First-principles data

- Ge2Sb2Te5(0001) (P-3m1) on a MgPSe3(0001) (R-3) substrate: r2SCAN+rVV10 work of separation 0.23 J/m^2, minimum distance across the interface d_min 3.70 Å, interface dipole barrier 0.02 eV
- Ce(111) on WB(110) (α-MoB structure): r2SCAN+rVV10 work of separation 3.53 J/m^2, work of adhesion W_ad (at most 2γ_metal) 2.87 J/m^2, wetting angle θ 0 deg, metal–substrate distance 2.13 Å
- FeNi3(110) (Pm-3m) on a PtTe2(0001) (P-3m1) substrate: r2SCAN+rVV10 work of separation 2.12 J/m^2, minimum distance across the interface d_min 2.48 Å, work function difference (FeNi3 minus PtTe2) -0.13 eV
- IrO2(100) (P42/mnm) on an AlTaO4(010) (Pbcn) substrate: r2SCAN+rVV10 (remark: this method failed a lab check: work of separation) work of separation 1.49 J/m^2